First-principles data

At the r2SCAN+D3(BJ) level, the half-Heusler PtSnZr(110) surface (9.1 Å film) (remark: doubtful: it includes the strain energy of another functional's geometry) shows a γ_surf of 2.17 J/m².

According to rVV10, the MgS₂(112̄0) surface (R3̄m, No. 166) (7.9 Å film) has a valence band maximum below the vacuum level of 5.34 eV.

At the PET-OMAD-S (machine-learned potential) level, the neutral point defect V_Sn in CSnTi₂ MAX phase (under +1.6% of biaxial strain in the (0001) plane (on the ordered crystal's own axes), 32-atom cell, from the pure elements) shows an E_form of 2.04 eV.

According to DFT-PBE, Ge₂HfO₈Sn (C222, No. 21) has an average distance from Hf to its 6 nearest neighbors of 2.061 angstrom.

According to DFT-PBE, a 2D form of HSi₃ (with F for the outermost H) has a calculated band gap Eg of 0.88 eV.

According to DFT-PBE, B2 RuZr has an electronic DOS in a window of about ±0.4 eV centered on the Fermi energy of 0.369 states/eV per atom, an orientationally averaged unscreened plasma frequency of 4.688 eV and an orientationally averaged ρλ figure of merit of 17.07 10⁻¹⁶ Ω m².

At the RPBE level, a (101̄0)-oriented film of CuSn (about 11 Å thick, with Ti for the outermost Sn) (remark: doubtful) shows an electronic DOS in a window of about ±0.2 eV centered on the Fermi energy of 0.435 states/eV per atom.

According to DFT-PBEsol, Mo₃Nb₂ (C2/m, No. 12) has an electronic DOS in a window of about ±0.2 eV centered on the Fermi energy of 0.539 states/eV per atom.

According to DFT-PBEsol, the As₂Fe₂Rb(101) surface (I4/mmm, No. 139) (3.6 Å film) has a net magnetic moment μ of 0.85 Bohr magnetons per atom.

According to DFT-PBE, the point defect Cd_Zn (4-fold site) in AlAsLaZn₂ (P4/nmm, No. 129) (25% Cd) has an electronic DOS in a window of about ±0.4 eV centered on the Fermi energy of 0.350 states/eV per atom.

According to DFT-PBEsol, the CuRu₂Ti(110) surface (P4/mmm, No. 123) (8.7 Å film) has a γ_surf of 2.14 J/m².

At the RPBE level, the neutral point defect Ge_Se in germanium diselenide (GeSe₂) (I4̄2d, No. 122) (24-atom cell) shows a calculated largest spacing between adjacent energy levels near the Fermi level of 1.096 eV and a calculated highest occupied to lowest unoccupied eigenvalue gap of 1.096 eV. In the lab, undoped GeSe2 (amorphous) shows an optical gap of 2.18 eV (298 K, Tauc gap).

According to PET-OMAD-S (machine-learned potential), Pb₆S₃Se₂Te (C2/m, No. 12) has an isotropic aggregate VS of 1.608 km/s and an elastic Debye temperature θD of 176.7 K.

According to DFT-PBEsol, a 2D form of Bi₄STe₅ (remark: doubtful) has an EA of 4.42 eV.

According to DFT-r2SCAN, AlGaNAs (Pmm2) (remark: doubtful) has an electronic DOS in a window of about ±0.4 eV centered on the Fermi energy of 0.106 states/eV per atom.

At the DFT-r2SCAN level, a sheet of BiSbTe3 shows a valence band maximum below the vacuum level of 5.25 eV.

At the DFT-r2SCAN level, a (001) film of LiBr (about 14 Å thick, with Ag for the outermost Li) shows an EA of 3.36 eV.

At the MACE-MPA-0 (machine-learned potential) level, Cs₄LiNa₃O₈Si₂ (P1, No. 1) shows an elastic Debye temperature θD of 204.8 K.

At the DFT-PBE level, a neutral N vacancy (site 4 of 8) in SiGe5N8 (Pm) (28-atom cell, from the pure elements) (remark: doubtful: it includes the strain energy of another functional's geometry) shows an E_form of 2.18 eV.

According to PET-OMat-S (machine-learned potential), the neutral point defect V_Sb (next to 4 Ga) in AlGa₂Sb₃ (P3m1, No. 156) (24-atom cell, from the pure elements) has an E_form of 2.56 eV.

According to DFT-PBE, the AlAs₂Ga(010) surface (Cm, No. 8) (10.1 Å film) has a valence band maximum below the vacuum level of 5.02 eV.

According to SCAN, SbAs2P (Pm) has a calculated band gap Eg of 0.00 eV.

According to DFT-PBEsol, the (010) surface of Na2ZnHfO4 (C2/m) (4.7 Å film) has an EA of 2.77 eV.

At the PBE0@PBE level, a (110) slab of calcium sulphate (CaSO₄) (F4̄3m, No. 216) (9.0 Å film) shows an EA of 1.83 eV.